formula  system  theory  remark  shortest bond length Zr-O [Å]  longest bond length Zr-O [Å]  bond length Zr-N (to the adsorbate) [Å]
hydroxylated monoclinic ZrO2(-111) surface (4.5 bridging OH/nm²)  surface Zr atom (bonded to 6 O, and to N of the adsorbate; 1.6 Å below the adsorbate-free surface's top heavy atom) beside intact adsorbed NH3, θ = 0.75 nm⁻²  r2SCAN+rVV10  a bond of the surface opens  2.06  2.29  2.40